Calculated properties

compound	symmetry	functional	electron effective mass m* [m0]
O2 Pd1	R-3m	r2SCAN+rVV10	1.20